[AM05] B1 HfC, +1.5% strain applied along the [001] axis (remark: doubtful: the differences between the cells may be largely numerical noise or rounding): lowest zone-center optical phonon frequency (negative if imaginary) = 410.7 cm-1